First-principles data

crystal; symmetry; case; functional; remark; result
C28H18N6; P-1; -; ωB97X; -; calculated smallest direct gap 4.706 eV
ordered AuAlTe0.25Se1.75; Pm; -; DFT (PBEsol); -; mean electron mass 0.39 m_e
chromium aluminium carbide; R3m; -; rMS-RPBEl; -; "density of states within about 0.2 eV of the Fermi level 0.730 states/eV per atom; mean Fermi velocity 2.770 10⁵ m/s"
Sc2Co2Zn; Immm; -; PET-OMat-S (machine-learned potential); without LO-TO splitting; top optical phonon 267 cm-1
Ga2AlAs3; I-4m2; biaxially strained by -2.4% in the (001) plane; PET-OMat-S (machine-learned potential); -; volume 23.1 Å³/atom
AgAu5In2; Pmm2; -; r2SCAN meta-GGA; -; energy of formation -0.15 eV/atom
Ti6In2N; P-3m1; at 4.5 GPa; r2SCAN+SOC; -; density of states within about 0.2 eV of the Fermi level 1.041 states/eV per atom
CuAgCrO4; I-4; -; HSE06 hybrid DFT; -; energy of formation -0.97 eV/atom
RhCuF6; Cm; -; DFT-LDA; -; "density of states within about 0.4 eV of the Fermi level 0.645 states/eV per atom; spin polarisation near the Fermi level -40.25 %; largest spin moment on one atom 0.791 μB"
HfZrTiSe6; Cm; -; rev-vdW-DF2; -; volume 23.9 Å³/atom
Zr2VAl3; R-3m; spins alternating (0001) planes; r2SCAN+SOC; -; net moment 0.00 μB/atom
Cd2Be3Te5; I-4m2; -; DFT (PBEsol); -; elastic Debye temperature 235.6 K
ordered Ga0.5Al0.5P0.625As0.375; P3m1; -; optPBE-vdW; -; calculated smallest direct gap 0.952 eV
Ag3AsSe4; P-43m; -; PET-MAD-S 1.6 (machine-learned potential); -; energy of formation -0.07 eV/atom
FeSnAl; I4mm; -; PET-OMat-S (machine-learned potential); without LO-TO splitting; top optical phonon 338 cm-1
CdSnZn2Te4; C2/m; -; MS-PBEl; -; density of states within about 0.2 eV of the Fermi level 0.166 states/eV per atom
β-Y2Si2O7; C2/m; -; HISS+SOC; -; calculated smallest direct gap 7.523 eV
PtAl4Ga; P4/mmm; -; r2SCAN+SOC; -; density of states within about 0.2 eV of the Fermi level 0.237 states/eV per atom
HgZn6Se7; R3m; -; PET-MAD-S 1.6 (machine-learned potential); -; energy of formation -0.77 eV/atom
NbMoO5; Pmma; -; HSE06 hybrid DFT; doubtful: it includes the strain energy of another functional's geometry; energy of formation -2.17 eV/atom
C12H12S4; P2_1/c; at 8 GPa; SevenNet-0+D3(BJ) (machine-learned potential); without LO-TO splitting; top optical phonon 3043 cm-1
B4N2PSb; Cm; biaxially strained by -3% in the (100) plane; r2SCAN meta-GGA; -; density of states within about 0.2 eV of the Fermi level 0.091 states/eV per atom
CsRb2RhO4; I-4m2; -; DFT (PBEsol); -; net moment 0.25 μB/atom
MgHgZn2Se2S2; Cm; -; PET-OMat-S+D3(BJ) (machine-learned potential); -; energy of formation -0.74 eV/atom